Ga2NAs (R3m)
functional: BLYP
density of states within about 0.2 eV of the Fermi energy: 0.151 states/eV per atom
Fermi-surface average of vF: 3.830 10⁵ m/s

Li2PbSn (P4/mmm), -1.5% uniaxial strain along [110]
functional: PBE
remark: doubtful: the k-mesh, or the interpolation on it, may be too coarse
density of states within about 0.2 eV of the Fermi energy: 0.397 states/eV per atom
Fermi-surface average of vF: 9.784 10⁵ m/s

Pb2FeO3 (Immm)
functional: PBE
density of states within about 0.2 eV of the Fermi energy: 0.371 states/eV per atom
spin polarization near EF: -56.19 %
maximum site-projected spin moment: 2.808 Bohr magnetons

cubic barium ruthenium trioxide
functional: r2SCAN
remark: doubtful
density of states within about 0.2 eV of the Fermi energy: 0.250 states/eV per atom
maximum site-projected spin moment: 1.308 Bohr magnetons